Crystal & Space group & System & Functional & Remark & Result \\
\hline
α-quartz silicon dioxide & - & Ir-for-Si substitution (Ir_{Si}), charge 0, spin 3/2, about C1 symmetry, nucleus: Ir with 4 O at 1.84 to 1.86 Å, part of the defect and with the most spin & PBEsol on HSE06 geometries & transition-metal guests' couplings missed their lab check; much of the isotropic part may be the PAW potential's error; the PAW potential made test molecules' isotropic parts too large; the orbital term is left out, and may be large; the isotropic part lacks core polarization & isotropic ¹⁹³Ir hyperfine coupling a -55.3 MHz \\
amorphous phase of In-Ga-Zn-O with 3:1:2 cation stoichiometry & - & O atom (bonded to 1 In, 2 Ga and 1 Zn; 3.07 Å from the defect) at interstitial H (charge -1; as a hydroxyl; nearest metals Ga at 2.4 Å, In at 2.6 Å, Zn at 2.7 Å, In at 2.7 Å and In at 2.9 Å) & LAK on r2SCAN geometries & such values missed their lab check; a learned potential made the glass; metals trap two of the electrons, and in HSE06 such forms are almost never as stable as charge +1; includes a lasting rearrangement of the glass & ¹⁷O QCC (C_Q) 2.20 MHz \\
2H-aluminium nitride & - & Mg-for-Al substitution (Mg_{Al}), charge 0, spin 1/2, about C3v symmetry, nucleus: N with 3 Al at 1.91 Å and 1 Mg at 2.25 Å, with the most spin & hybrid DFT (HSE06) & - & atomic p spin population ρ_p (PAW sphere) 0.435 electrons \\
gaseous CoCp(CO)(NH3)⁺ & - & doublet, cation of: ammine(carbonyl)(cyclopentadienyl)cobalt & ωB97X-D3(BJ) & - & min. Co-C distance (centre to ligand) 1.843 Å; longest center-to-ligand Co–C distance 2.135 Å; Co–N separation 1.995 Å; C–Co–Cp(centroid) 125 deg; θ_C-Co-N 100 deg; Cp(centroid)–Co–N 133 deg \\
amorphous phase of In-Ga-Zn-O with 4:1:1 cation stoichiometry & - & O atom (bonded to 4 In; 3.23 Å from the defect) at interstitial H (charge -1; as a hydroxyl; nearest metals In at 2.4 Å, Zn at 2.5 Å, In at 2.5 Å, In at 2.8 Å and In at 2.9 Å) & HSE06 on r2SCAN geometries & such values missed their lab check; a learned potential made the glass; metals trap two of the electrons, and in HSE06 such forms are almost never as stable as charge +1; includes a lasting rearrangement of the glass & ¹⁷O QCC (C_Q) 1.19 MHz \\
β-Si3N4 & P63/m & P on Si's site next to P on Si's site, charge +1, spin 1/2, about C1 symmetry, nucleus: Si with 4 N at 1.72 to 1.73 Å, 2.89 Å from the atom with the most spin & hybrid DFT (HSE06) & this charge is never the stable one; the isotropic part lacks core polarization & ²⁹Si HFC A_xx (principal value of smallest magnitude) -68.5 MHz; intermediate-magnitude principal value of the ²⁹Si hyperfine tensor -69.1 MHz; ²⁹Si A-tensor eigenvalue of greatest magnitude -83.7 MHz \\
germanium & Fd-3m & ordered alloy with Si on 1 of 8 Ge sites, neutral Ge7Si cell of symmetry P-43m, in tension along [111], other stresses relaxed & DFT (r2SCAN) & - & volume change at 15% tensile strain 12.3 %; volume change at 17.5% tensile strain 14.5 %; volume change at 20% tensile strain 16.5 %; volume change at 22.5% tensile strain 19.1 % \\
In2O3 (amorphous) & - & O atom (bonded to 4 In; 2.76 Å from the defect) at an O vacancy (charge 0; the missing O was bonded to 4 In; nearest metals In at 1.6 Å, In at 1.8 Å, In at 2.4 Å, In at 2.5 Å and In at 3.7 Å) & DFT (r2SCAN) & such values missed their lab check; a learned potential made the glass & ¹⁷O QCC (C_Q) 1.68 MHz; EFG asymmetry parameter η 0.27 \\
the gas-phase ion-pair formation e⁻ + CoH(chd) → Co(chd)⁺ + H⁻ + e⁻ & - & chd: 1,3-cyclohexadiene & PBE0-D3(BJ)//ωB97X-D3(BJ) & not checked against measurements & thermodynamic threshold energy at 0 K 8.24 eV \\
substitutional La on the Zr site with a paired O vacancy at the 180° domain boundary on the (010) plane in polar Pca2₁ ZrO2 & - & with the tetragonal pattern reversed and the polar layers in register, which is locally Pbca, charge +1, defect at (0, 0, 0) and (-0.25, -0.25, 0.25) of the non-polar parent's cell, 3-fold O site, one defect per 54 Å² of wall, wall moving with oxygen crossing the cation plane & PBEsol on r2SCAN+rVV10 geometries & not checked against measurements & domain-wall motion barrier without the defect, for the same wall area 0.650 eV \\
Al2O3(0001) (α phase, clean surface) & - & ordered monolayer of the amine C10H6F17N (R-NH2 → RNH2*, R = 1H,1H,2H,2H-perfluorodecyl), 2.04 molecules per nm², 2 per cell & r2SCAN+rVV10 on rev-vdW-DF2 geometries & this kind of calculation missed its lab check; such changes were mostly too negative & vacuum level shift ΔE_vac on coating, excluding band bending -0.83 eV \\
gas-phase reaction In(OiPr)3 + H2O → In(OH)(OiPr)2 + iPrOH & - & - & r2SCAN-D4//PBE0-D3(BJ) & not checked against measurements; the saddle lies below the separated products; the reactants first form a complex; the barrier from the reactants' complex may be much higher & H_TS − ΣH(separated reactants) at 298 K, one step -60.0 kJ/mol \\